First-principles data

PBE0-D3(BJ)/SMD//B3LYP-D4 predicts that the wet-etch step in which OH⁻ breaks the Ge-O bond of GeH₃-OH in water (1 M etchant, 3 more waters treated explicitly, associative channel) (remark: this method missed its lab check) has a free energy of activation ΔG_act (25 °C, max. rise from reactants or any prior minimum) of 38.5 kJ mol⁻¹ and a log10 of the Eyring rate constant per bond (s⁻¹) at 25 °C and 1 M etchant of 6.0.

HSE06 at r2SCAN's lattice gives the complex formed by a carbon atom occupying an oxygen lattice site and a strontium atom occupying a hafnium lattice site in o-hafnium oxide (Pca2₁) (charge -1, at a 3-fold site of O, C1 symmetry, local vibrational mode: the highest of 2, mainly a stretch of O-C) (remark: its lab check passed, but had no case like this) an ω_harm of 941 cm-1.

PBEsol ΔSCF on r2SCAN+rVV10 geometries predicts that an F atom (bonded to Si of the surface; one of 2 alike) of reacted XeF2 (split into Xe (with no bond to the surface) and 2 × F (on Si)) on dimerized Si(100) (2×1) fully covered by NH₂/H pairs, one per dimer, with the NH₂ groups in line along one side of the row (adsorbed at a surface density of 0.85 × 10¹⁴ per cm²) (remark: its lab check passed, but had no case like this; other products may be lower) has a F 1s BE (vs. E_vac of the adsorbate-free surface, one-point calibration to experiment) of 689.81 eV.

DD-PBE0 gives substitutional F on the O site in amorphous Ga-Zn-O (Ga:Zn = 2:1) (site: O, original bonds: O–Ga 1.84 Å, O–Ga 1.86 Å, O–Ga 1.87 Å) (remark: a learned potential made the glass; not checked against measurements; one site in one model) a Fermi level, counted upwards from the conduction band minimum, at which the ion takes two electrons and parts into a neutral O vacancy and a distant ion (charge +1) of -0.55 eV.

r2SCAN gives an O atom (bonded to 3 Ga; 3.92 Å from the defect) at an O vacancy (charge +2; the missing O was bonded to 4 Ga; nearest metals Ga at 2.0 Å, Ga at 2.1 Å, Ga at 2.3 Å, Ga at 2.4 Å and Ga at 3.6 Å) in amorphous Ga-Zn mixed oxide with a molar Ga-to-Zn ratio of 5:1 (remark: such values missed their lab check; a learned potential made the glass) a ¹⁷O NMR quadrupolar coupling parameter C_Q of 5.38 MHz and a quadrupole asymmetry parameter η of 0.78.

transition-state theory on HSE06-D3(BJ)//r2SCAN+rVV10 with a ωB97M-V cluster correction gives the etch step (*O)2SiF2 + HF(g) + HF(g) → (*O)SiF3 + *OH + HF(g) (HF breaking the Si-O back bond, with a second HF as the proton's relay; once the site has reacted with 1 HF) on amorphous SiO₂ with 1.4 × 10¹⁴ free OH groups/cm² (at the Si atom initially bonded to two F (1.58, 1.58 Å) and two O (1.59, 1.61 Å), 1.59 Å bond cleaved, 1.45 nm² surface cell) (remark: r2SCAN+rVV10 missed its lab check on barriers; one patch of a glass that a learned potential made; one site of one small amorphous model; other bonds change too; the surface is metastable, as it has a lower form) a log base 10 of the per-second reaction rate constant of the adsorbed species at 25 °C of -10.6, a log base 10 of the per-second reaction rate constant of the adsorbed species at 250 °C of -1.4 and a log base 10 of the per-second reaction rate constant of the adsorbed species at 600 °C of 3.4.

PBEsol on HSE06 geometries predicts that the complex formed by an aluminum atom occupying a hafnium lattice site and a tungsten atom occupying a hafnium lattice site in ordered Hf₀.₅Zr₀.₅O₂ (Pc) (polar orthorhombic phase, Hf and Zr in alternate (001) planes, charge -2, spin 3/2, about C1 symmetry, nucleus: O with 2 Zr at 2.01 to 2.14 Å and 1 W at 2.07 Å, 2.07 Å from the atom with the most spin) (remark: the sign means little, as η is near 1) has a CQ(¹⁷O) of -2.13 MHz.

rev-vdW-DF2 gives a SnSSe/GaSe van der Waals bilayer in AbbA CaB stacking, upper SnSSe layer with Se facing GaSe, S facing vacuum and Sn in between (sites labeled bottom to top, uppercase for anions and lowercase for cations, strained to the same lattice parameter) (remark: not checked against measurements) a valence band edge Ev relative to the vacuum above the top surface of -6.243 eV and a CBM vs. vacuum (top surface) of -5.704 eV.

G0W0@ωB97X-D3(BJ)//ωB97X-D3(BJ) gives gaseous PMe2Ph (name: dimethyl(phenyl)phosphine) a binding energy of the occupied level numbered 13 from the HOMO, degenerate sets counted once of 16.9 eV, a binding energy of the occupied level numbered 14 from the HOMO, degenerate sets counted once of 17.9 eV and a binding energy of the occupied level numbered 15 from the HOMO, degenerate sets counted once of 19.7 eV.

r2SCAN+rVV10 gives one Ne atom in Al₂SiO₅ (amorphous) (at one cell's bottleneck, in a ring of 4 Al, 2 Si and 6 O atoms, centred 1.43 Å from the nearest atom of the undisturbed glass, closest contact Ne to O 2.23 Å) (remark: not checked against measurements; a learned potential made the glass; counted from a lower form of the glass) an ETS − E_min for diffusion (TS: highest point of the easiest path through the glass, min: lowest-energy site) of 1.86 eV.

PBEsol on r2SCAN geometries predicts that an interstitial Co atom in normal-density a-SiO₂ generated by bond switching (most stable site in each amorphous cell, cell-averaged) (remark: not checked against measurements; the glass is a bond-switching model) has a charge-state transition level (2+/+) referenced to the VBM of 1.38 eV, a charge-state transition level (+/0) referenced to the VBM of 3.13 eV and a charge-state transition level (0/-) referenced to the VBM of 4.76 eV.

r2SCAN gives a Zn atom (bonded to 4 O; 3.02 Å from the defect) at interstitial H (charge +1; as a hydroxyl; nearest metals Zn at 2.5 Å, Ga at 2.7 Å, In at 2.8 Å, Zn at 3.0 Å and Zn at 3.1 Å) in amorphous In-Ga-Zn-O (In:Ga:Zn = 1:3:6) (remark: such values missed their lab check; a learned potential made the glass; the sign means little, as η is near 1) a nuclear quadrupole coupling constant C_Q of ⁶⁷Zn of -14.6 MHz and a quadrupole asymmetry parameter η of 0.94.

transition-state theory on HSE06-D3(BJ)//r2SCAN+rVV10 gives the etch step *TiF + HF(g) → *TiF-F + H (on 1 O) (HF splitting its H-F bond; once the site has reacted with 1 HF) on bare rutile TiO2(110) (1.15 nm² cell) (remark: not checked against measurements; a higher saddle may lie on the way; sensitive to the slab's thickness) a log10 r (r in s⁻¹ per free site) from the gas phase at 1 Torr, 250 °C of 1.1, a log10 r (r in s⁻¹ per free site) from the gas phase at 1 Torr, 600 °C of 1.7, a log10 of the kinetic constant in s⁻¹ for the adsorbed molecule passing over the barrier at 25 °C of -2.5, a log10 of the kinetic constant in s⁻¹ for the adsorbed molecule passing over the barrier at 250 °C of 4.3 and a log10 of the kinetic constant in s⁻¹ for the adsorbed molecule passing over the barrier at 600 °C of 7.9.

PBEsol on HSE06 geometries predicts that the complex formed by an aluminum atom occupying a silicon lattice site and a titanium atom occupying a hafnium lattice site in hafnon (hafnium silicate) (charge +2, spin 3/2, about C1 symmetry, nucleus: Al with 4 O at 1.69 to 1.81 Å, part of the defect, 1.81 Å from the atom with the most spin) has an e²qQ/h of ²⁷Al of -12.7 MHz and a net unpaired spin inside the atomic Voronoi polyhedron of -0.004 electrons.

rev-vdW-DF2 gives the band of the antisymmetric C-H stretch of CH3 bonded to Ir (2 modes per cell) at the reacting site after the step SiMe3* → SiMe2* + Me* (earlier: SiMe3(NMe2) dissociates at its bond to NMe2) on bare Ir(111) (1.0 nm² cell) (remark: not checked against measurements; the product may have lower forms) an infrared band strength per cell for out-of-plane polarisation of 0.3 km/mol.

HSE06 on r2SCAN geometries predicts that interstitial O at the perfect basal screw dislocation in GaN (P63mc) (Burgers vector 1/3⟨11-20⟩, line along ⟨11-20⟩, core structure: shuffle set, in the middle of a six-membered ring, one defect per 12.7 Å of line) (remark: not checked against measurements) has a most stable charge state at the dislocation core with the Fermi level at mid-gap of 0.00 e, a most stable charge state in the bulk with the Fermi level at mid-gap of 0.00 e, an ε(+2/+1) − E_VBM,bulk at the core of 0.37 eV, an ε(+1/0) − E_VBM,bulk at the core of 1.41 eV, a charge transition level ε(+2/0) in the bulk, relative to the VBM of 1.51 eV and a charge transition level ε(0/-2) in the bulk, relative to the VBM of 2.82 eV.

HSE06 gives V_N defect in the interface region of Si₃N₄ on GaN(1-100) (4.4 Å into the GaN from interface 2, site bonded to 4 Ga) (remark: one site in one model; this method missed its lab check) a trap energy ET − EV for the +1/0 transition, with respect to the GaN valence band of 3.00 eV, a trap depth below the GaN conduction band edge, +1/0 transition of 0.21 eV, an ε(+1/0) − E_VBM, a-Si₃N₄ of 2.02 eV, an EC − Et (+1/0, a-Si₃N₄) of 2.42 eV, a trap energy ET − EV for the 0/-1 transition, with respect to the GaN valence band of 3.09 eV and a trap depth below the GaN conduction band edge, 0/-1 transition of 0.12 eV.

r2SCAN predicts that a chromium atom occupying a gallium lattice site in GaSb (gallium antimonide) (minimum-energy configuration at every charge state) (remark: not checked against measurements) has a charge-state transition level (0/-) referenced to the VBM of 0.25 eV, a pressure coefficient of ε(0/-1) − EV of 5 meV/GPa and a d(EC − ET)/dp, 0/-1 level of 136 meV/GPa.

PBEsol (partly with r2SCAN force constants) + T-matrix predicts that a zinc atom occupying a zirconium lattice site in monoclinic zirconia (P2₁/c) (net charge -2 e) (remark: not checked against measurements; the defect's scattering is probably a little low; a charged defect's resonance can depend on the cell's size; the host's anharmonic force constants fit less well than usual) has a minimum resonant phonon-scattering frequency, sharp or broad, from the phase shifts δ(ω) of 2.6 THz.

rev-vdW-DF2 predicts that Ta in place of one Mo atom 5.0 Å below the Si-terminated tetragonal MoSi2(112) surface has a shortest Ta–Mo distance of 3.22 Å.

RPBE gives IrAl (CsCl prototype), Σ3 (111)[1-10] symmetric tilt grain boundary, Ag on Ir site (1 solute atom per 0.62 nm²) (remark: not checked against measurements; the fracture surfaces are metastable) a change in ideal work of separation per segregant atom, Rice-Wang thermodynamic model, segregant at its most favourable site on either fracture surface (negative if embrittling) of -1.97 eV.

PBEsol gives a rutile cell of 16 TiO₂ formula units in which 2 Sc and 1 Mo occupy Ti sites (lowest-energy configuration found, relaxed at zero stress, space group Cm, ideal rutile axes a ≤ b, single domain, clamped, 0 K) (remark: the same calculation in r2SCAN+rVV10 missed its lab check; the rutile cell can't hold a distortion that may lower it; a very soft mode makes the permittivity uncertain along one axis; functionals disagree over twofold along one direction; functionals give different space groups; the cell is polar, so this may be a frozen ferroelectric's response; undoped rutile TiO2 comes out much too soft) a smallest eigenvalue of the static dielectric tensor of 89.8, an intermediate principal static relative permittivity of 1130 and a highest principal value of the static permittivity tensor of 1750.

r2SCAN predicts that interstitial H in amorphous In-Sn-Zn-O with an In:Sn:Zn atomic ratio of 4:1:1 (sample #2, 150 atoms) (remark: a learned potential made the glass; the activation energy is too high, to judge by measurements on In-Ga-Zn oxides) has a long-range migration enthalpy Em from the ground-state site, q = +1 of 1.14 eV.

PBE0-D3(BJ) on r2SCAN+rVV10 geometries gives one Ar atom in amorphous GeSe (at one cell's lowest site, centred 3.42 Å from the nearest atom of the undisturbed glass, closest contact Ar to Se 3.55 Å) (remark: not checked against measurements; a learned potential made the glass) a ΔE_sol (free gas → dissolved state, negative if exothermic) of -0.23 eV.